Relaxed structures from a DFT study of interstitial O at the threading edge (a-type) dislocation in GaN (P63mc)

They can include metastable forms and reference structures, such as a clean host or a free molecule. Learned potentials proposed many of the starting structures, and made any amorphous part.

The defect in the dipole's cell (Ga340N340O, charge -2), relaxed in r2SCAN:
681
Lattice="27.1075 0 -0.0001 1.6682 27.6389 -0.0003 0 0 10.3674" pbc="T T T"
Ga 7.674 3.452 -0.001
Ga 18.02 8.4 0.003
Ga 21.151 8.39 0.001
Ga 14.92 8.499 0.005
Ga 24.281 8.465 -0.001
Ga 11.892 8.694 0.005
Ga 16.544 11.241 0.006
Ga 19.6 11.163 0.003
Ga 22.669 11.204 0.001
Ga 13.544 11.438 0.003
Ga 10.604 11.73 -0.001
Ga 18.082 13.967 0.006
Ga 15.096 14.18 0
Ga 12.132 14.441 0.002
Ga 6.044 14.643 -0.001
Ga 9.112 14.614 0.001
Ga 19.596 16.661 0.002
Ga 13.68 17.175 0.002
Ga 10.653 17.343 0.002
Ga 4.488 17.38 0
Ga 7.577 17.412 0.001
Ga 20.964 19.483 0.021
Ga 6.017 20.17 -0.001
Ga 9.157 20.161 0
Ga 21.661 22.427 0.048
Ga 22.97 25.178 0.011
N 18.962 21.303 0.121
N 24.283 8.471 1.949
N 27.383 8.63 1.945
N 11.887 8.714 1.947
N 3.288 8.85 1.932
N 9.052 9.114 1.904
N 6.105 9.221 1.888
N 19.6 11.171 1.944
N 22.664 11.213 1.942
N 16.551 11.252 1.946
N 25.699 11.37 1.941
N 13.554 11.455 1.945
N 1.589 11.583 1.938
N 10.626 11.757 1.932
N 4.53 11.854 1.923
N 7.595 11.926 1.923
N 21.116 13.948 1.93
N 18.088 13.977 1.939
N 24.119 14.111 1.934
N 15.108 14.19 1.941
N 27.107 14.328 1.936
N 2.986 14.547 1.935
N 12.15 14.46 1.941
N 9.123 14.628 1.937
N 6.042 14.655 1.935
N 19.583 16.666 1.921
N 22.557 16.833 1.92
N 16.639 16.899 1.932
N 25.526 17.074 1.929
N 13.688 17.187 1.944
N 1.427 17.266 1.936
N 4.488 17.388 1.94
N 7.579 17.419 1.942
N 10.658 17.355 1.942
O 18.155 19.422 1.92
N 20.916 19.548 1.887
N 23.861 19.811 1.912
N 15.328 19.899 1.936
N 26.895 19.976 1.932
N 2.886 20.104 1.941
N 12.259 20.078 1.94
N 6.019 20.17 1.945
N 9.153 20.163 1.945
N 21.758 22.442 1.921
N 17.278 22.513 1.909
N 24.993 22.601 1.932
N 14.077 22.722 1.934
N 28.243 22.754 1.943
N 4.381 22.866 1.949
N 10.844 22.862 1.948
N 16.013 25.277 1.948
N 19.527 0.144 1.963
N 16.173 0.194 1.965
N 22.922 0.265 1.962
N 12.752 0.415 1.962
N 26.314 0.416 1.959
N 2.594 0.577 1.961
N 9.343 0.635 1.967
N 5.977 0.699 1.968
N 17.871 2.89 1.961
N 21.182 2.893 1.961
N 14.54 2.986 1.965
N 24.532 2.998 1.96
N 0.8 3.145 1.96
N 11.134 3.199 1.969
N 4.213 3.322 1.966
N 7.674 3.445 1.98
N 19.542 5.618 1.959
N 16.285 5.664 1.961
N 22.8 5.654 1.958
N 12.99 5.798 1.967
N 26.09 5.767 1.958
N 2.312 5.934 1.961
N 9.591 6.07 1.978
N 5.731 6.207 1.971
N 18.018 8.405 1.952
N 21.15 8.393 1.95
N 14.916 8.511 1.952
N 7.615 22.906 1.951
N 19.504 24.995 1.969
N 23.009 25.178 1.971
N 26.407 25.335 1.954
N 2.654 25.487 1.955
N 12.623 25.494 1.955
N 5.984 25.6 1.958
N 9.294 25.608 1.959
Ga 18.779 21.311 2.375
Ga 16.194 2.042 2.59
Ga 19.522 1.99 2.589
Ga 22.878 2.091 2.592
Ga 26.25 2.241 2.592
Ga 12.801 2.251 2.594
Ga 2.54 2.411 2.593
Ga 9.372 2.486 2.598
Ga 5.961 2.555 2.596
Ga 17.903 4.729 2.593
Ga 21.176 4.732 2.592
Ga 14.611 4.825 2.594
Ga 24.47 4.829 2.592
Ga 0.688 4.973 2.591
Ga 11.242 5.031 2.601
Ga 4.09 5.158 2.594
Ga 7.719 5.299 2.639
Ga 16.431 7.502 2.598
Ga 19.578 7.457 2.595
Ga 22.738 7.493 2.594
Ga 13.322 7.626 2.6
Ga 25.888 7.6 2.593
Ga 1.878 7.749 2.593
Ga 10.291 7.84 2.603
Ga 4.87 7.952 2.591
Ga 18.054 10.241 2.598
Ga 21.143 10.23 2.595
Ga 24.225 10.31 2.593
Ga 14.993 10.35 2.599
Ga 27.267 10.472 2.592
Ga 11.99 10.558 2.596
Ga 3.154 10.683 2.588
Ga 9.069 10.918 2.596
Ga 6.075 10.998 2.59
Ga 19.598 12.999 2.595
Ga 22.659 13.045 2.59
Ga 16.546 13.083 2.599
Ga 25.672 13.213 2.588
Ga 13.553 13.297 2.596
Ga 1.557 13.425 2.588
Ga 10.594 13.577 2.596
Ga 4.538 13.66 2.592
Ga 7.577 13.725 2.594
Ga 18.063 15.79 2.603
Ga 21.122 15.765 2.583
Ga 15.087 16.021 2.599
Ga 24.101 15.955 2.584
Ga 27.081 16.175 2.584
Ga 12.13 16.295 2.595
Ga 2.984 16.373 2.59
Ga 9.105 16.449 2.595
Ga 6.039 16.474 2.593
Ga 19.661 18.438 2.627
Ga 22.448 18.697 2.561
Ga 25.416 18.922 2.576
Ga 13.733 19.035 2.59
Ga 1.363 19.102 2.585
Ga 4.464 19.218 2.589
Ga 7.584 19.249 2.591
Ga 10.688 19.187 2.593
Ga 23.372 21.617 2.56
Ga 15.633 21.727 2.603
Ga 26.647 21.8 2.573
Ga 2.78 21.934 2.582
Ga 12.431 21.91 2.583
Ga 6.005 22.003 2.586
Ga 9.22 21.996 2.586
Ga 21.331 24.134 2.603
Ga 17.675 24.292 2.585
Ga 24.745 24.408 2.574
Ga 14.271 24.545 2.577
Ga 28.115 24.577 2.581
Ga 4.339 24.698 2.585
Ga 7.639 24.742 2.587
Ga 10.935 24.694 2.584
Ga 19.516 26.87 2.585
Ga 22.919 26.986 2.594
Ga 16.089 27.104 2.586
Ga 26.317 27.154 2.587
Ga 2.599 27.315 2.588
Ga 12.679 27.331 2.587
Ga 5.974 27.441 2.589
Ga 9.316 27.451 2.589
Ga 7.546 8.418 2.721
Ga 16.606 18.68 2.657
N 18.594 21.308 4.259
N 21.178 4.749 4.55
N 24.467 4.846 4.549
N 0.681 4.995 4.549
N 16.436 7.5 4.544
N 19.58 7.458 4.543
N 22.736 7.493 4.541
N 13.335 7.618 4.541
N 25.878 7.595 4.537
N 1.854 7.736 4.53
N 10.315 7.818 4.533
N 4.828 7.926 4.518
N 7.533 8.132 4.522
N 18.049 10.23 4.539
N 21.143 10.218 4.537
N 14.986 10.335 4.54
N 24.23 10.294 4.535
N 27.272 10.449 4.533
N 11.978 10.537 4.537
N 3.16 10.663 4.527
N 9.05 10.87 4.516
N 6.085 10.961 4.505
N 19.594 12.983 4.532
N 22.667 13.022 4.527
N 16.536 13.07 4.537
N 25.69 13.183 4.529
N 13.537 13.276 4.538
N 1.575 13.398 4.53
N 10.575 13.548 4.529
N 4.552 13.636 4.523
N 7.573 13.701 4.523
N 21.124 15.742 4.51
N 18.067 15.791 4.529
N 24.124 15.912 4.52
N 15.087 16.012 4.539
N 27.104 16.142 4.527
N 12.116 16.267 4.535
N 3 16.351 4.53
N 9.098 16.429 4.532
N 6.044 16.457 4.531
N 19.632 18.491 4.511
N 22.524 18.616 4.486
N 25.464 18.881 4.517
N 13.731 19.004 4.531
N 1.385 19.083 4.531
N 4.474 19.207 4.535
N 7.585 19.238 4.537
N 10.682 19.171 4.537
N 23.52 21.599 4.516
N 15.583 21.72 4.538
N 26.689 21.801 4.536
N 2.795 21.939 4.541
N 12.411 21.907 4.54
N 6.009 22.007 4.543
N 9.214 21.997 4.543
N 17.681 24.362 4.536
N 24.757 24.449 4.544
N 14.26 24.58 4.544
N 28.122 24.606 4.545
N 4.344 24.719 4.548
N 10.929 24.714 4.548
N 7.639 24.759 4.549
N 26.321 27.194 4.55
N 19.527 2.017 4.555
N 16.189 2.075 4.556
N 22.876 2.112 4.554
N 12.794 2.291 4.558
N 26.25 2.275 4.551
N 2.541 2.445 4.557
N 9.364 2.516 4.567
N 5.962 2.58 4.566
N 17.905 4.746 4.552
N 14.613 4.848 4.555
N 11.24 5.062 4.564
N 4.083 5.184 4.558
N 7.697 5.316 4.594
N 16.693 18.718 4.553
N 21.288 24.12 4.575
N 19.517 26.91 4.559
N 22.908 26.991 4.562
N 16.078 27.151 4.551
N 2.603 27.35 4.551
N 12.668 27.368 4.554
N 5.976 27.468 4.555
N 9.313 27.477 4.556
Ga 21.034 19.725 5.107
Ga 23.866 19.79 5.146
Ga 21.596 22.127 5.111
Ga 17.403 22.48 5.144
Ga 19.526 0.15 5.178
Ga 16.175 0.206 5.174
Ga 22.902 0.261 5.18
Ga 12.758 0.438 5.18
Ga 26.305 0.442 5.181
Ga 2.591 0.604 5.181
Ga 5.977 0.717 5.182
Ga 9.347 0.652 5.181
Ga 17.874 2.898 5.18
Ga 21.182 2.905 5.18
Ga 14.542 3.004 5.181
Ga 24.524 3.011 5.18
Ga 0.794 3.17 5.18
Ga 11.136 3.225 5.182
Ga 4.211 3.354 5.179
Ga 7.674 3.453 5.183
Ga 19.545 5.623 5.182
Ga 16.292 5.669 5.182
Ga 22.798 5.661 5.18
Ga 12.999 5.806 5.179
Ga 26.081 5.774 5.177
Ga 2.302 5.943 5.171
Ga 9.59 6.085 5.175
Ga 5.742 6.244 5.167
Ga 18.021 8.401 5.187
Ga 21.15 8.391 5.184
Ga 14.922 8.501 5.189
Ga 24.28 8.465 5.182
Ga 27.374 8.615 5.181
Ga 11.893 8.694 5.189
Ga 3.274 8.828 5.178
Ga 9.013 9.058 5.172
Ga 6.121 9.169 5.16
Ga 16.548 11.247 5.189
Ga 19.601 11.168 5.187
Ga 22.668 11.206 5.183
Ga 13.546 11.439 5.188
Ga 25.704 11.355 5.181
Ga 1.593 11.563 5.179
Ga 10.604 11.73 5.183
Ga 4.542 11.829 5.178
Ga 7.589 11.902 5.18
Ga 18.092 13.987 5.189
Ga 21.122 13.952 5.182
Ga 24.128 14.099 5.177
Ga 15.101 14.185 5.191
Ga 27.116 14.309 5.177
Ga 12.134 14.44 5.186
Ga 2.996 14.529 5.181
Ga 6.045 14.642 5.183
Ga 9.114 14.613 5.185
Ga 19.621 16.721 5.172
Ga 22.562 16.841 5.162
Ga 16.658 16.914 5.209
Ga 25.529 17.056 5.171
Ga 13.685 17.174 5.185
Ga 1.43 17.252 5.179
Ga 10.656 17.343 5.186
Ga 4.49 17.379 5.183
Ga 7.579 17.412 5.185
Ga 18.289 19.685 5.176
Ga 15.328 19.908 5.185
Ga 26.892 19.97 5.172
Ga 2.884 20.102 5.18
Ga 12.272 20.072 5.183
Ga 6.02 20.17 5.183
Ga 9.158 20.161 5.184
Ga 24.986 22.612 5.163
Ga 14.09 22.736 5.187
Ga 28.239 22.768 5.176
Ga 4.38 22.878 5.18
Ga 7.618 22.915 5.181
Ga 10.851 22.869 5.181
Ga 19.515 24.994 5.169
Ga 22.953 25.106 5.172
Ga 16.035 25.29 5.184
Ga 26.386 25.356 5.176
Ga 2.646 25.511 5.179
Ga 12.635 25.513 5.177
Ga 5.984 25.619 5.18
Ga 9.299 25.624 5.18
N 19.527 0.142 7.148
N 16.173 0.201 7.145
N 22.914 0.248 7.144
N 12.747 0.425 7.146
N 26.311 0.412 7.143
N 2.593 0.576 7.145
N 17.873 2.89 7.145
N 21.183 2.891 7.145
N 14.54 2.989 7.148
N 24.529 2.992 7.143
N 0.799 3.143 7.144
N 4.213 3.322 7.15
N 19.542 5.618 7.142
N 16.286 5.665 7.145
N 22.8 5.652 7.141
N 26.089 5.764 7.142
N 2.312 5.933 7.145
N 18.018 8.406 7.136
N 21.15 8.392 7.134
N 14.916 8.513 7.136
N 24.284 8.469 7.132
N 27.383 8.628 7.129
N 11.888 8.717 7.131
N 3.288 8.849 7.116
N 9.052 9.116 7.088
N 6.106 9.221 7.071
N 19.601 11.171 7.127
N 22.666 11.209 7.124
N 16.551 11.256 7.13
N 25.7 11.367 7.125
N 13.557 11.463 7.13
N 1.59 11.582 7.121
N 10.627 11.759 7.116
N 4.531 11.854 7.107
N 7.596 11.926 7.107
N 21.123 13.942 7.114
N 18.09 13.98 7.12
N 24.124 14.103 7.116
N 15.118 14.213 7.13
N 27.109 14.327 7.12
N 2.987 14.547 7.118
N 12.152 14.463 7.125
N 9.124 14.628 7.121
N 6.043 14.655 7.119
N 19.605 16.636 7.085
N 22.57 16.815 7.098
N 16.673 16.958 7.139
N 25.531 17.072 7.114
N 13.692 17.194 7.126
N 1.429 17.267 7.12
N 4.489 17.389 7.124
N 7.581 17.419 7.126
N 10.661 17.354 7.126
N 21.001 19.473 7.082
N 18.338 19.717 7.123
N 23.879 19.804 7.093
N 15.323 19.919 7.118
N 26.903 19.979 7.114
N 2.889 20.105 7.125
N 12.267 20.075 7.126
N 6.02 20.17 7.129
N 9.156 20.162 7.129
N 17.326 22.543 7.055
N 24.962 22.599 7.126
N 14.081 22.727 7.138
N 28.235 22.754 7.131
N 4.379 22.866 7.135
N 7.615 22.905 7.136
N 10.846 22.86 7.136
N 19.516 25.011 7.146
N 22.984 25.131 7.141
N 16.005 25.302 7.143
N 26.399 25.329 7.138
N 2.651 25.486 7.138
N 12.621 25.498 7.14
N 5.983 25.6 7.142
N 9.294 25.608 7.143
N 9.342 0.637 7.151
N 5.977 0.699 7.152
N 11.132 3.203 7.153
N 7.673 3.446 7.164
N 12.99 5.8 7.151
N 9.59 6.072 7.162
N 5.731 6.207 7.154
N 21.592 22.36 7.15
Ga 19.583 18.417 7.716
Ga 22.516 18.637 7.749
Ga 16.774 18.844 7.744
Ga 20.201 21.083 7.736
Ga 23.38 21.592 7.737
Ga 15.731 21.751 7.713
Ga 17.694 24.251 7.726
Ga 16.194 2.047 7.772
Ga 19.524 1.989 7.773
Ga 22.874 2.082 7.773
Ga 26.249 2.239 7.775
Ga 12.799 2.257 7.777
Ga 2.54 2.41 7.777
Ga 9.371 2.487 7.782
Ga 5.961 2.555 7.78
Ga 17.904 4.729 7.776
Ga 21.176 4.731 7.775
Ga 14.611 4.827 7.777
Ga 24.469 4.825 7.774
Ga 0.688 4.971 7.774
Ga 11.241 5.034 7.785
Ga 4.09 5.158 7.778
Ga 7.718 5.3 7.823
Ga 16.431 7.503 7.781
Ga 19.578 7.457 7.779
Ga 22.739 7.492 7.777
Ga 13.322 7.628 7.783
Ga 25.888 7.598 7.777
Ga 1.879 7.748 7.777
Ga 10.292 7.842 7.786
Ga 4.87 7.952 7.775
Ga 18.054 10.243 7.781
Ga 21.143 10.229 7.778
Ga 24.227 10.307 7.777
Ga 14.994 10.353 7.782
Ga 27.268 10.469 7.775
Ga 11.993 10.563 7.779
Ga 3.155 10.682 7.772
Ga 9.07 10.919 7.779
Ga 6.076 10.998 7.773
Ga 19.599 13 7.776
Ga 22.663 13.039 7.773
Ga 16.547 13.088 7.78
Ga 25.677 13.208 7.772
Ga 13.562 13.31 7.778
Ga 1.558 13.424 7.771
Ga 10.597 13.579 7.779
Ga 4.539 13.66 7.776
Ga 7.578 13.725 7.778
Ga 18.067 15.797 7.776
Ga 21.13 15.756 7.768
Ga 24.114 15.94 7.763
Ga 15.114 16.065 7.776
Ga 27.086 16.173 7.768
Ga 12.138 16.298 7.777
Ga 2.986 16.373 7.773
Ga 9.108 16.45 7.778
Ga 6.04 16.474 7.776
Ga 25.436 18.92 7.759
Ga 13.763 19.04 7.771
Ga 1.368 19.102 7.769
Ga 4.467 19.219 7.773
Ga 7.587 19.249 7.775
Ga 10.695 19.188 7.773
Ga 26.639 21.797 7.758
Ga 2.776 21.933 7.767
Ga 12.444 21.907 7.765
Ga 6.005 22.003 7.771
Ga 9.222 21.995 7.771
Ga 21.298 24.176 7.759
Ga 24.741 24.409 7.764
Ga 14.279 24.549 7.755
Ga 28.112 24.577 7.766
Ga 4.338 24.698 7.769
Ga 7.639 24.741 7.77
Ga 10.938 24.694 7.767
Ga 19.509 26.879 7.763
Ga 22.911 26.967 7.765
Ga 16.087 27.114 7.767
Ga 26.315 27.15 7.771
Ga 2.598 27.314 7.772
Ga 12.679 27.333 7.77
Ga 5.973 27.441 7.773
Ga 9.316 27.451 7.773
Ga 7.547 8.418 7.905
N 19.527 2.027 9.738
N 16.187 2.083 9.739
N 22.88 2.123 9.734
N 12.794 2.29 9.742
N 26.251 2.275 9.735
N 2.541 2.444 9.74
N 17.905 4.75 9.735
N 14.612 4.85 9.738
N 21.179 4.753 9.733
N 24.469 4.85 9.731
N 0.681 4.995 9.733
N 11.24 5.061 9.748
N 4.084 5.184 9.742
N 16.435 7.5 9.727
N 19.58 7.459 9.727
N 22.737 7.494 9.725
N 13.334 7.618 9.724
N 25.879 7.596 9.72
N 1.854 7.737 9.714
N 10.315 7.818 9.716
N 4.828 7.926 9.702
N 7.533 8.132 9.705
N 18.048 10.229 9.723
N 21.144 10.217 9.72
N 14.982 10.332 9.723
N 24.231 10.294 9.718
N 11.976 10.537 9.72
N 27.272 10.45 9.716
N 3.16 10.664 9.71
N 9.049 10.87 9.7
N 6.085 10.961 9.689
N 19.592 12.978 9.714
N 22.669 13.019 9.711
N 16.527 13.06 9.718
N 25.689 13.185 9.713
N 13.533 13.275 9.719
N 1.573 13.4 9.713
N 10.574 13.549 9.713
N 4.551 13.637 9.707
N 7.572 13.701 9.706
N 21.121 15.733 9.698
N 18.047 15.763 9.708
N 24.121 15.915 9.701
N 15.073 16.01 9.716
N 27.099 16.146 9.711
N 12.114 16.27 9.718
N 2.997 16.353 9.713
N 9.096 16.43 9.716
N 6.042 16.458 9.714
N 19.569 18.401 9.654
N 22.506 18.613 9.676
N 16.663 18.721 9.698
N 25.437 18.891 9.702
N 13.733 19.01 9.719
N 1.373 19.086 9.715
N 4.469 19.209 9.72
N 7.583 19.24 9.721
N 10.682 19.172 9.72
N 20.233 21.246 9.708
N 23.391 21.597 9.699
N 15.688 21.717 9.702
N 26.646 21.8 9.718
N 2.78 21.938 9.725
N 12.442 21.904 9.726
N 6.007 22.007 9.727
N 9.223 21.997 9.728
N 17.708 24.341 9.712
N 21.301 24.267 9.732
N 24.742 24.448 9.729
N 14.273 24.575 9.728
N 28.116 24.603 9.729
N 4.342 24.718 9.731
N 10.935 24.712 9.731
N 7.64 24.758 9.733
N 19.507 26.935 9.741
N 22.92 27.029 9.733
N 16.084 27.153 9.737
N 26.32 27.192 9.733
N 2.602 27.348 9.735
N 12.672 27.363 9.738
N 5.976 27.466 9.739
N 9.314 27.475 9.74
N 9.365 2.514 9.751
N 5.962 2.579 9.75
N 7.698 5.316 9.777
Ga 6.121 9.169 10.344
Ga 18.231 19.519 10.337
Ga 17.405 22.524 10.341
Ga 14.131 22.729 10.345
Ga 16.039 25.294 10.349
Ga 16.173 0.22 10.362
Ga 19.528 0.164 10.36
Ga 22.91 0.28 10.365
Ga 12.758 0.438 10.364
Ga 26.305 0.441 10.365
Ga 2.591 0.603 10.365
Ga 5.978 0.715 10.365
Ga 9.348 0.65 10.365
Ga 17.873 2.904 10.364
Ga 21.184 2.909 10.364
Ga 14.541 3.007 10.365
Ga 24.527 3.017 10.364
Ga 0.794 3.17 10.364
Ga 11.136 3.224 10.366
Ga 4.212 3.354 10.363
Ga 19.545 5.624 10.366
Ga 16.291 5.67 10.366
Ga 22.799 5.663 10.364
Ga 12.998 5.806 10.363
Ga 26.082 5.776 10.361
Ga 2.303 5.943 10.354
Ga 9.59 6.085 10.359
Ga 5.742 6.244 10.35
Ga 27.374 8.617 10.365
Ga 3.273 8.828 10.362
Ga 9.012 9.058 10.356
Ga 25.704 11.356 10.365
Ga 1.593 11.564 10.363
Ga 4.542 11.829 10.361
Ga 7.589 11.903 10.363
Ga 21.122 13.94 10.366
Ga 24.128 14.099 10.363
Ga 27.115 14.312 10.362
Ga 2.995 14.53 10.365
Ga 22.561 16.82 10.363
Ga 16.641 16.897 10.36
Ga 25.524 17.06 10.357
Ga 1.427 17.254 10.364
Ga 23.838 19.793 10.354
Ga 15.323 19.909 10.358
Ga 26.876 19.97 10.361
Ga 2.877 20.102 10.365
Ga 12.269 20.072 10.364
Ga 24.936 22.606 10.355
Ga 28.217 22.765 10.359
Ga 4.373 22.876 10.363
Ga 7.621 22.914 10.364
Ga 10.865 22.868 10.361
Ga 19.522 25.042 10.363
Ga 26.383 25.353 10.363
Ga 2.643 25.508 10.363
Ga 12.64 25.508 10.359
Ga 5.984 25.617 10.364
Ga 9.301 25.622 10.363
